DFT results

amorphous In-Ga-Zn oxide (In:Ga:Zn = 1:4:1), O atom (bonded to 1 In, 1 Ga and 2 Zn; 3.96 Å from the defect) at an O vacancy holding one H (charge +1; as H on metal; the missing O was bonded to 1 In, 1 Ga and 1 Zn; nearest metals Ga at 1.9 Å, In at 2.1 Å, Zn at 2.2 Å, Ga at 3.5 Å and Zn at 3.6 Å)
functional: r2SCAN meta-GGA
remark: not checked against measurements; a learned potential made the glass; without the cell's charged background, about 0.2 eV higher per unit of positive charge; with the core hole its sign may differ
initial-state O 1s binding-energy shift (relative to its element's mean in the defect-free film): 0.24 eV
initial-state O 1s binding-energy shift (relative to the same atom without the defect): 0.11 eV